Within DFT (PBEsol), a neutral Te vacancy (site 1 of 4) in CdHg5Se2Te4 (Cm) (36-atom cell) is found to have a mean outward displacement of first-shell atoms from the defect site of -0.136 angstrom and a maximum change in position of a host atom of 0.920 angstrom. Within SOGGA, a (100) slab of Y4N3 (I4/mmm) (4.9 Å film) (remark: doubtful: it includes the strain energy of another functional's geometry) is found to have a surface formation energy of 1.11 J/m². Within DFT-LDA, a (100) slab of Co2PtSi2 (P4/mbm) (9.9 Å film) (remark: doubtful: it includes the strain energy of another functional's geometry) is found to have a surface formation energy of 2.67 J/m². A neutral Ti vacancy in TiWB2 (Amm2) (28-atom cell) was studied in r2SCAN meta-GGA, where its mean density of states in a window of roughly ±0.4 eV centred on E_F equals 0.289 states/eV per atom. Within r2SCAN meta-GGA, a Ga atom occupying a Pd lattice site (GaPd) in Pd3In7 (Im-3m) (1 in 12) is found to have a mean density of states in a window of roughly ±0.4 eV centred on E_F of 0.222 states/eV per atom. Within TASK, a (110) slab of Si (P21/m) (9.7 Å film, hydrogen-capped) is found to have an ionization energy of 4.86 eV. A S atom occupying an O lattice site (SO) (site 1 of 4) in MgNiP2O7 (C2) (1 in 21) was studied in WC (remark: doubtful: it includes the strain energy of another functional's geometry), where its energy of substitution equals 3.89 eV. Cd substituting for In (site 2 of 4) in In4GaAlSb6 (Pmm2) (1 in 8) was studied in r2SCAN meta-GGA, where its mean density of states in a window of roughly ±0.4 eV centred on E_F equals 0.397 states/eV per atom. YSi3 (I4/mmm) was studied in HSEsol, where its mean density of states in a window of roughly ±0.4 eV centred on E_F equals 0.297 states/eV per atom. SrAu4In (F-43m) was studied in WC, where its Poisson's ratio (Voigt–Reuss–Hill average) equals 0.407. A Ti atom occupying a Gd lattice site (TiGd) in GdNbO4 (C2/c) (1 in 4) was studied in SevenNet-0 (machine-learned potential), where its energy of substitution equals 3.30 eV. A neutral Ga-on-Zn antisite (site 1 of 3) in Ba2Zn4Ga3Ge (C222) (30-atom cell, from the pure elements) was studied in DFT (PBEsol), where its defect formation energy equals -0.52 eV. Within DFT (PBEsol), La2Te3 (Fddd) is found to have a V/N of 39.8 Å³/atom. A (010) slab of double perovskite Ca2ScOsO6 (5.6 Å film) was studied in r2SCAN meta-GGA (remark: not the ground state), where its net spin moment equals 0.30 μB per atom. A neutral Al vacancy (VAl) (site 2 of 2) in ScAl2Si (I-4m2) (36-atom cell, from the pure elements) was studied in HSE06 hybrid DFT (remark: doubtful: it includes the strain energy of another functional's geometry), where its defect formation energy equals 2.01 eV. Within r2SCAN meta-GGA, neutral Se on the S site (SeS) (site 1 of 7) in ordered CdS0.875Se0.125 (P3m1) (48-atom cell) is found to have a mean outward displacement of first-shell atoms from the defect site of 0.087 angstrom and a maximum change in position of a host atom of 0.093 angstrom.